First-principles data

At the DFT-PBEsol level, monoclinic Cu<sub>2</sub>InAlO<sub>4</sub> in P2/m (at 1.5 GPa) shows a distance from oxygen to the furthest atom in its first coordination sphere of 2.181 Å and a volumetric strain of -0.990 %.
At the PET-OMat-S (machine-learned potential) level, tetragonal MoCo<sub>4</sub>Ga<sub>3</sub> in I4/mmm shows a frequency of the lowest Γ-point optical mode (negative values denote imaginary frequencies) of 132.8 cm^-1.